Calculated properties

Q: What does r2SCAN+rVV10 give for a 5-atom Re cluster on bare wurtzite ZnO(10-10) (lowest form found, unreacted with the surface) (remark: this method missed its lab check; rests on an intact structure that is metastable against reacting with the surface)?
A: The energy per atom to break the cluster up completely into isolated adatoms on the surface is 2.86 eV, the reaction energy for cluster(N) → cluster(N−1) + isolated adatom, all adsorbed is 3.72 eV, the E_f/atom, referenced to the bulk metal is 2.94 eV, the average energy per atom needed to remove all atoms of the cluster from the surface to vacuum as free atoms is 5.02 eV and the E_3 + E_2 − EN (adsorbed clusters, N the total number of atoms) is 4.48 eV.